Crystal; System; Functional; Remark; Result
clean (110) surface of rutile-phase GeO2 following HF adsorption to a coverage of 8.4 molecules/nm²; 1.07 nm² slab cell; r2SCAN+rVV10; "from a provisional projection; sensitive to the slab's thickness"; "mean ICOHP of the intact Ge–O back bonds before modification, for surface Ge bonded to 1 F of the added atoms -6.25 eV; final-state average ICOHP of the unbroken back bonds to O of surface Ge atoms having 1 added F neighbours -5.67 eV"
HBr-adsorbed a-InGaZnO4 (7.7 HBr/nm², initially bare surface); 1.16 nm² slab cell; r2SCAN+rVV10; "a rebuilt layer, which a real surface needn't reach; from a provisional projection; one patch of a glass that a learned potential made"; "mean ICOHP of the intact In–O back bonds before modification, for surface In bonded to 1 Br of the added atoms -4.60 eV; final-state average ICOHP of the unbroken back bonds to O of surface In atoms having 1 added Br neighbours -4.67 eV"
clean bixbyite Y2O3(111) with 9.3 O/nm² exchanged for S; 1.94 nm² slab cell; r2SCAN+rVV10; "a rebuilt layer, which a real surface needn't reach; from a provisional projection"; "mean Y–O back-bond ICOHP on the unmodified surface (bonds that stay intact, surface Y later lifted and bonded to 3 added S) -4.30 eV; mean ICOHP of unbroken Y–O backbonds after surface modification (lifted surface Y bound to 3 added S) -5.20 eV"
tetragonal SrTiO3(001) with a SrO top layer, initially bare, after 9.9 HF per nm² are adsorbed; 1.21 nm² slab cell; r2SCAN+rVV10; "a rebuilt layer, which a real surface needn't reach; from a provisional projection"; "mean ICOHP of the intact Sr–O back bonds before modification, for surface Sr bonded to 3 F of the added atoms -0.62 eV; final-state average ICOHP of the unbroken back bonds to O of surface Sr atoms having 3 added F neighbours -0.52 eV"